Calculated properties

Q: What does r2SCAN give for ZrNb3C4 [No. 221]?
A: The bulk modulus B0 is 290 GPa.

Task: estimate the r2SCAN+rVV10 result for BaLa2ZnO5 [No. 140].
Answer: bulk modulus B0 122 GPa

Q: What does r2SCAN+D4 give for Si2S [Cmcm]?
A: The bulk modulus B0 is 37 GPa.

Task: estimate the PBEsol result for BiSc4Se3 [No. 47].
Answer: bulk modulus B0 82 GPa

Task: estimate the r2SCAN result for LaMo2Si2C [No. 123].
Answer: bulk modulus B0 174 GPa

Task: estimate the r2SCAN result for W6Mo [R-3].
Answer: bulk modulus B0 313 GPa

Q: What does PBEsol give for TiPd5Si [P4/mmm]?
A: The bulk modulus B0 is 199 GPa.

Q: What does r2SCAN give for TaWMo [No. 42]?
A: The bulk modulus B0 is 265 GPa.

Q: What does r2SCAN give for WRh2 [No. 62]?
A: The bulk modulus B0 is 311 GPa.

Q: What does r2SCAN+rVV10 give for Y4BeI5 [No. 12]?
A: The bulk modulus B0 is 30 GPa.

Task: estimate the r2SCAN+rVV10 result for C6H4B2O4 [Pbca].
Answer: bulk modulus B0 12 GPa

Q: What does r2SCAN give for LaPd2Al3 [No. 191]?
A: The bulk modulus B0 is 113 GPa.

Task: estimate the r2SCAN+rVV10 result for cobaltite (CoAsS).
Answer: bulk modulus B0 149 GPa

Task: estimate the r2SCAN+rVV10 result for Er3As2Te [No. 164].
Answer: bulk modulus B0 83 GPa

Q: What does r2SCAN give for TbRuCu [No. 74]?
A: The bulk modulus B0 is 139 GPa.

Task: estimate the r2SCAN result for Tl2MoO4 [No. 5].
Answer: bulk modulus B0 23 GPa

Q: What does r2SCAN+rVV10 give for TlInS2-II [No. 166]?
A: The bulk modulus B0 is 58 GPa.

Q: What does r2SCAN+U+rVV10 give for Ti2GeO6 [P-31m]?
A: The bulk modulus B0 is 252 GPa.

Q: What does r2SCAN give for Ni4CuZn3 [No. 123]?
A: The bulk modulus B0 is 177 GPa.

Q: What does r2SCAN give for HfTeO5 [No. 14]?
A: The bulk modulus B0 is 131 GPa.

Task: estimate the r2SCAN+rVV10 result for Bi2SnSe4 [No. 166].
Answer: bulk modulus B0 37 GPa

Q: What does r2SCAN+rVV10 give for Cs2SnTe4 [No. 62]?
A: The bulk modulus B0 is 16 GPa.

Task: estimate the r2SCAN result for Y3Co8Sn4 [No. 186].
Answer: bulk modulus B0 111 GPa

Q: What does r2SCAN+rVV10 give for LaLuSe3 [No. 63]?
A: The bulk modulus B0 is 70 GPa.

Task: estimate the r2SCAN result for TaGa [No. 63].
Answer: bulk modulus B0 184 GPa

Q: What does r2SCAN give for Sr2Au3In2 [No. 63]?
A: The bulk modulus B0 is 62 GPa.

Task: estimate the r2SCAN result for Sr2Ga2F10·H2O [No. 64].
Answer: bulk modulus B0 72 GPa

Q: What does r2SCAN give for Na2ZnSnS4 [I-4]?
A: The bulk modulus B0 is 33 GPa.

Task: estimate the r2SCAN result for TcSi [No. 198].
Answer: bulk modulus B0 242 GPa

Task: estimate the r2SCAN result for Zr2Ti2Co2Al5 [No. 10].
Answer: bulk modulus B0 117 GPa

Task: estimate the r2SCAN result for HfMoTc [No. 63].
Answer: bulk modulus B0 218 GPa

Q: What does r2SCAN give for moncheite (PtTe2)?
A: The bulk modulus B0 is 40 GPa.